First-principles data

- tetragonal In₅ReCe (P4/mmm, #123): PBEsol formation energy -0.1 eV per atom
- tetragonal BiUTe (P4/nmm, #129), (001) plane strained biaxially by +3%, remaining dimensions unchanged: PBEsol mean nearest-neighbor separation 3.149 angstrom, minimum distance from Te to its nearest neighbors 3.142 angstrom, longest center-to-vertex distance in the Te coordination polyhedron 3.236 angstrom
- Sr2PdH4 (I4/mmm), on the lattice of Ca2PdH4: r2SCAN shear modulus (VRH average) 35.00 GPa, VRH Young's modulus 92.04 GPa, second-order elastic constant C11 133.9 GPa, second-order elastic constant C12 59.82 GPa, second-order elastic constant C13 59.37 GPa
- orthorhombic ordered Ag₂Al₀.₅Ga₀.₅ (Pmc2₁, #26): r2SCAN DOS within ~0.4 eV of EF 0.223 states/eV per atom
- tetragonal Al₃K₂ (I4/mmm, #139), fixed K₂In₃ cell: HISS+SOC computed band-gap energy 0.7 eV
- trigonal CrLiTl₂H₆ (P3̄m1, #164): MACE-MPA-0 (machine-learned potential) shear modulus (VRH average) 4.41 GPa, VRH Young's modulus 10.62 GPa, second-order elastic constant C11 21.62 GPa, second-order elastic constant C12 7.87 GPa, second-order elastic constant C13 -9.57 GPa, second-order elastic constant C33 33.55 GPa
- hexagonal ordered BBr₁.₅I₁.₅ (P6̄, #174), at a pressure of 1 GPa: evGW0@PBEsol computed min. direct gap 4.812 eV
- tetragonal PtRh₅Fe₂ (I4/mmm, #139), under biaxial strain of +1.5% in the (001) plane: r2SCAN volume 14 Å³ per atom
- trigonal NiMnSe₂O₈ (P3̄m1, #164): HSE12s (remark: not the ground state) second-order elastic constant C33 111.7 GPa, second-order elastic constant C44 23.64 GPa, largest local spin magnetic moment μ_spin 4.624 μ_B, ν_VRH 0.334, polycrystalline longitudinal sound velocity 5.723 km/s, shear sound speed (polycrystalline) 2.860 km/s
- CrMnAs2 (Pmn21): HSE06 (remark: doubtful: it relaxed to a cell whose proportions differ from the given one's by over 8%) computed band-gap energy 0.0 eV
- monoclinic La₄N₂O₃ (C2/m, #12), under biaxial strain of +0.8% in the (001) plane: HSE06 cell length a 12.28 angstrom, b lattice parameter 3.713 angstrom, unit-cell edge length c 9.337 angstrom, density 6.022 g cm⁻³, mean nearest-neighbor separation 2.400 angstrom, minimum distance from N to its nearest neighbors 2.329 angstrom
- triclinic V₂BiGaO₈ (P1̄, #2): r2SCAN density 6.016 g cm⁻³, mean nearest-neighbor separation 1.814 angstrom, cell length a 4.822 angstrom, b lattice parameter 5.950 angstrom, unit-cell edge length c 10.04 angstrom, average nearest-neighbor distance at the 6-coordinate Bi site 2.371 angstrom
- In7P5As2 (I-4m2): SCAN+rVV10 (remark: doubtful: it includes the strain energy of another functional's geometry) formation energy -0.3 eV per atom
- Cs2RhI5 (P4/mmm): PBEsol volume 43 Å³ per atom
- tetragonal AlAu₃Mn₂ (P4mm, #99): PET-OMat-S (machine-learned potential) formation energy -0.2 eV per atom
- tetragonal ordered LaIn₀.₅Ga₀.₅ (P4/mmm, #123): HSE06 computed band-gap energy 0.0 eV
- orthorhombic Ni₂LaGe (Cmcm, #63): PBEsol computed band-gap energy 0.0 eV
- rhombohedral GaMn₄Ge₃ (R3, #146): MACE-MPA-0 (machine-learned potential) (remark: without LO-TO splitting) highest Γ-point phonon frequency 242 cm^-1
- rhombohedral Pd₂S₃ (R3̄m, #166): LDA computed band-gap energy 0.0 eV
- tetragonal Ir₄FeCa₂Ge₃ (P4̄m2, #115): PET-OMat-S (machine-learned potential) (remark: without LO-TO splitting) highest Γ-point phonon frequency 273 cm^-1
- La3Pt2N3P2 (I4/mmm): MS-PBEl DOS within ~0.2 eV of EF 0.309 states/eV per atom
- orthorhombic C₂H₂N₂S (Pnma, #62): rVV10 effective mass of electrons 1.84 m₀
- rhombohedral Hf₂Ti₃W₂N₇ (R3m, #160): r2SCAN formation energy -1.3 eV per atom
- triclinic C₁₀H₁₀O₄Te₂ (P1̄, #2), at a pressure of 0.5 GPa: r2SCAN+D3(BJ) harmonic average of the effective mass of holes over crystal directions 1.090 m₀
- Mg2SnSiN4 (I-42m): HSE06 volume 12 Å³ per atom
- orthorhombic VTi₃O₈ (Immm, #71), under biaxial strain of -0.75% in the (100) plane: PBEsol+DMFT largest persistent d-electron local moment in the paramagnet 0.976 μ_B, instantaneous d-shell moment (maximum over sites) 1.544 μ_B
- tetragonal ordered Cs₀.₅K₀.₅AlPb (P4mm, #99): PET-MAD-S 1.6 (machine-learned potential) formation energy -0.2 eV per atom
- tetragonal NbNa₂CsO₄ (I4̄2m, #121): HSE06 computed min. direct gap 5.460 eV
- trigonal NiZn₂Ag₃Na₃O₆ (P31m, #157): HSE06 total magnetic moment per atom 0.2 μB/atom
- trigonal NbTiC (P3̄m1, #164), P3̄m1 ordering, 12% unlike pairs: r2SCAN formation energy -0.7 eV per atom
- Cd4MgS5 (I-4m2): r2SCAN volume 25 Å³ per atom
- orthorhombic ordered Nb₃Al₀.₅Ga₀.₅C (Amm2, #38): r2SCAN computed band-gap energy 0.0 eV